According to r2SCAN + SOC, Au₂F₁₂Zn (space group C2/c) has a valence spin splitting of 0.00 meV, a valence spin splitting coefficient α of 0.00 eV Å, a conduction spin splitting of 0.00 meV and a conduction spin splitting coefficient α of 0.00 eV Å.

According to r2SCAN + SOC, KAgPS3 (space group C2/m) has a valence spin splitting of 0.00 meV, a valence spin splitting coefficient α of 0.00 eV Å, a conduction spin splitting of 0.00 meV and a conduction spin splitting coefficient α of 0.00 eV Å.

According to r2SCAN + SOC, Ag₂CdCl₆Cs₂ (space group R3̄m) has a valence spin splitting of 0.00 meV, a valence spin splitting coefficient α of 0.00 eV Å, a conduction spin splitting of 0.00 meV and a conduction spin splitting coefficient α of 0.00 eV Å.

According to r2SCAN + SOC, Ag₂S₃Zr (space group Cc) has a valence spin splitting of 0.00 meV, a valence spin splitting coefficient α of 0.06 eV Å, a conduction spin splitting of 0.00 meV and a conduction spin splitting coefficient α of 0.07 eV Å.

According to r2SCAN + SOC, Bi₂S₅Tl₄ (space group Pnma) has a valence spin splitting of 0.00 meV, a valence spin splitting coefficient α of 0.00 eV Å, a conduction spin splitting of 0.00 meV and a conduction spin splitting coefficient α of 0.00 eV Å.

At the r2SCAN + SOC level, C₄H₅F₂NO₂ (space group P2₁/c) shows a valence spin splitting of 0.00 meV, a valence spin splitting coefficient α of 0.00 eV Å, a conduction spin splitting of 0.00 meV and a conduction spin splitting coefficient α of 0.00 eV Å.

At the r2SCAN + SOC level, α-MoO3 (space group Pnma) shows a valence spin splitting of 0.00 meV, a valence spin splitting coefficient α of 0.00 eV Å, a conduction spin splitting of 0.00 meV and a conduction spin splitting coefficient α of 0.00 eV Å.

According to r2SCAN + SOC, CeCl₆Cs₂ (space group P3̄m1) has a valence spin splitting of 0.00 meV, a valence spin splitting coefficient α of 0.00 eV Å, a conduction spin splitting of 0.00 meV and a conduction spin splitting coefficient α of 0.00 eV Å.

At the r2SCAN + SOC level, Br₆LiPa (space group C2) shows a valence spin splitting of 0.00 meV and a conduction spin splitting of 1 meV.

According to r2SCAN + SOC, C₁₈H₁₄Cl₂N₂Pd (space group C2/c) has a valence spin splitting of 0.00 meV, a valence spin splitting coefficient α of 0.00 eV Å, a conduction spin splitting of 0.00 meV and a conduction spin splitting coefficient α of 0.00 eV Å.

According to r2SCAN + SOC, AgHSe (space group Aem2) has a valence spin splitting of 0.00 meV, a valence spin splitting coefficient α of 0.08 eV Å and a conduction spin splitting of 0.00 meV.

According to r2SCAN + SOC, GeN₄SnZn₂ (space group Pmn2₁) has a valence spin splitting of 1 meV and a conduction spin splitting of 0.00 meV.